Within DFT-r2SCAN, Ag2 Ba1 Eu1 F2 Se2 (P4mm, No. 99) is found to have a 4f orbital population per Eu atom (occupied states) of 6.8, a centre of gravity of the occupied Eu 4f states with respect to the Fermi energy of -0.12 eV, a 4p orbital population per Se atom (occupied states) of 4.9, a centre of gravity of the occupied Se 4p states with respect to the Fermi energy of -3.99 eV, a 2p orbital population per F atom (occupied states) of 5.6 and a centre of gravity of the occupied F 2p states with respect to the Fermi energy of -6.99 eV.

Within DFT-r2SCAN, Cu2 Ge1 In1 La1 (P4/nmm, No. 129) is found to have a real relative permittivity (n² − k²) at 633 nm of 1.6 and an imaginary part of the relative permittivity at 633 nm of 16.

Within DFT-HSE06, Cr1 Mn2 O6 Ta1 (R3, No. 146) is found to have a calculated electronic band gap of 3.85 eV.

Ca1 La2 Te4 (I4̄2d, No. 122) was studied in DFT-HSE06, where its calculated E_g (direct) equals 1.84 eV, its calculated band gap in the presence of spin-orbit coupling equals 1.53 eV and its calculated minimum vertical band gap in the presence of SOC equals 1.53 eV.

Hf2 N2 O1 (P1, No. 1) was studied in r2SCAN shifted to the HSE06 gap, where its long-wavelength refractive index equals 2.48, its high-frequency dielectric constant equals 6.14, its refractive index at 589 nm equals 2.57, its birefringence in the long-wavelength limit equals 0.043, its birefringence at 589 nm equals 0.053 and its Abbe value equals 20.

Bi1 P2 Se3 Y6 (C2/m, No. 12) was studied in r2SCAN+rVV10, where its formation enthalpy equals -1.88 eV atom⁻¹.

Within DFT-HSE06, B2 Ba1 O6 Si1 (R3̄, No. 148) is found to have a calculated electronic band gap of 6.68 eV.

C₃HF₆KO₄S₂ (C2/c, No. 15) was studied in r2SCAN+rVV10, where its electron band mass equals 2.60 m0.

Within DFT-r2SCAN, Mo3 Nb2 Ti2 (C2/m, No. 12) is found to have a principal EFG component V_zz at the Ti site of -1.22 ×10²¹ V/m², an electric field gradient asymmetry η at the titanium nucleus of 0.17, an abs(C_Q) for Ti of 7.29 MHz, a highest Ti NQR frequency of 1.56 MHz, a principal EFG component V_zz at the Nb site of -1.50 ×10²¹ V/m² and an electric field gradient asymmetry η at the niobium nucleus of 0.39.

Within DFT-r2SCAN, In1 Rh3 (I4/mmm, No. 139) is found to have a shortest Rh–In distance of 2.76 Å and a nearest-neighbour spacing d(Rh–Rh) of 2.76 Å.

Within r2SCAN+rVV10, Hg2Cl5 (C2/c) is found to have a N_5d(E_F) of Hg in states/(eV·Hg atom) of 0.027 and a N_3p(E_F) of Cl in states/(eV·Cl atom) of 0.14.

Within DFT-r2SCAN, C3 Ho2 Mo2 (C2/m, No. 12) is found to have a wavelength of the dip in R(λ) of 400 nm and a R at the reflectance dip of 34 %.